First-principles data

Formula & Space group & Case & Functional & Remark & Substitution energy [eV] \\
\hline
HfZr6C2N5 & Imm2 & O substituting for C (next to 2 Hf and 4 Zr), 1 in 4 & r²SCAN+D3(BJ) & - & -3.05 \\
strontium tantalum oxide SrTa$_3$O$_6$ & No. 160 & K dopant on a Sr site, 1 in 5 & r2SCAN & - & 0.15 \\
calcium rhodium phosphide CaRhP & No. 198 & S dopant on a P site, 1 in 8 & TM & doubtful: it includes the strain energy of another functional's geometry & -0.21 \\
intermetallic MgY$_3$Ag$_4$ & No. 123 & In dopant on an Ag site, 1 in 16 & r²SCAN+SOC & doubtful: it includes the strain energy of another functional's geometry & -0.61 \\
Nb3B2 & P4/mbm & Mo substituting for Nb (6-fold site), 1 in 18 & optB88-vdW & doubtful: it includes the strain energy of another functional's geometry & 0.40 \\
Ca2Pt7GaP3 & F222 & Sb substituting for P (4-fold site), 1 in 12 & SCAN+rVV10 & doubtful: it includes the strain energy of another functional's geometry & 1.65 \\
Cs$_4$HF$_3$ & No. 221 & O dopant on a F site, 1 in 12 & HSE06 & doubtful: it includes the strain energy of another functional's geometry & 4.09 \\
calcium palladium zinc silicide Ca$_2$PdZn$_4$Si$_3$ & No. 115 & Au dopant on a Zn site (site 3 of 3), 1 in 12 & PBEsol & doubtful: it relaxed to a cell whose proportions differ from the given one's by over 8% & -0.33 \\
TiSi2-type RuAl$_2$ & - & Fe dopant on an Al site, 1 in 32 & PET-OMat-S (machine-learned potential) & - & 1.58 \\
AgAl5 & P3m1 & In substituting for Al (site 6 of 10), 1 in 40 & LDA & doubtful: it includes the strain energy of another functional's geometry & 0.65 \\
YPt2Cu & P4/mmm & Ag substituting for Pt, 1 in 16 & LDA & doubtful: it includes the strain energy of another functional's geometry & 1.84 \\
zirconium titanium vanadium nitride ZrTiVN$_3$ & No. 156 & Ta dopant on a Zr site, 1 in 4 & r2SCAN & doubtful: the cells may differ in a second way, such as a distortion that only some of them made, so their differences needn't come from the stated change & 1.41 \\
YGeS & No. 139 & Bi dopant on a Ge site, 1 in 10 & HSE06 & doubtful: it includes the strain energy of another functional's geometry & -0.27 \\
MgHg$_2$SSe$_2$ & No. 36 & Bi dopant on a Hg site, 1 in 12 & r²SCAN+D3(BJ) & doubtful & 1.03 \\
wurtzite-stannite Cu2ZnGeS4 & Pmn21 & I substituting for S (site 1 of 3), 1 in 16 & HSE06 & doubtful: it includes the strain energy of another functional's geometry & 1.93 \\
lanthanum tungsten oxide La$_2$W$_2$O$_9$ & No. 2 & Hf dopant on a W site (5-fold site), 1 in 4 & HSE06 & doubtful: two programs disagree under PBEsol & 1.40 \\
indium gallium phosphide InGa$_2$P$_3$ & No. 6 & Te dopant on a P site (site 6 of 6), 1 in 12 & r²SCAN+D4+SOC & doubtful & 1.46 \\
intermetallic Sc$_4$Rh$_2$PtGa & No. 166 & Al dopant on a Ga site, 1 in 4 & PBEsol & - & 0.41 \\
CoPtGe2 & P21/m & Ru substituting for Co, 1 in 8 & vdW-DF2 & doubtful: it includes the strain energy of another functional's geometry & 0.04 \\
Ca3Ni2Ga3 & P21/m & Sc substituting for Ca (9-fold site), 1 in 12 & PET-OMat-S (machine-learned potential) & - & -0.18 \\
intermetallic BaIn$_2$Ir$_4$Sn$_4$ & No. 121 & As dopant on a Sn site, 1 in 12 & PET-OMat-S (machine-learned potential) & - & -0.01 \\
Cu$_2$Ga$_2$STe$_3$ & No. 5 & Hg dopant on a Cu site, 1 in 8 & r2SCAN & doubtful & 1.32 \\
titanium selenide Ti$_5$Se$_4$ & No. 87 & Hf dopant on a Ti site (7-fold site), 1 in 15 & r²SCAN+D3(BJ)+SOC & doubtful: it includes the strain energy of another functional's geometry & 0.33 \\
Pb$_4$Sn$_4$Se$_3$Te$_5$ & No. 8 & Ge dopant on a Pb site (site 1 of 3), 1 in 8 & PBEsol & - & 0.75 \\
L12 TaRh$_3$ & No. 221 & vanadium dopant on a Ta site, 1 in 8 & PBEsol & - & 1.04 \\
CmSe$_2$ & No. 129 & As dopant on a Se site (8-fold site), 1 in 16 & r2SCAN & - & 0.03 \\
sodium strontium oxide Na$_2$SrO$_2$ & No. 164 & La dopant on a Sr site, 1 in 6 & HSE06 & doubtful: it includes the strain energy of another functional's geometry & 0.13 \\
AsS$_2$ & No. 4 & Ir dopant on an As site (site 3 of 4), 1 in 8 & r2SCAN & doubtful: it includes the strain energy of another functional's geometry & 0.72 \\
aluminum zirconium carbide Al$_4$Zr$_2$C$_5$ & No. 12 & Sc dopant on a Zr site, 1 in 6 & PBEsol & doubtful: it relaxed to a cell whose proportions differ from the given one's by over 8% & 0.71 \\
Ga$_5$As$_3$Se$_3$ & No. 25 & Hg dopant on a Ga site (next to 3 As and 1 Se), 1 in 30 & LDA & doubtful: it includes the strain energy of another functional's geometry & 1.31 \\
In$_8$N$_3$P$_2$As$_3$ & No. 6 & Se dopant on a P site (site 2 of 2), 1 in 4 & PBEsol & - & -0.93 \\
intermetallic Ti$_6$MoFe & No. 139 & Nb dopant on a Mo site, 1 in 4 & PET-MAD-S 1.6 (machine-learned potential) & - & 0.95 \\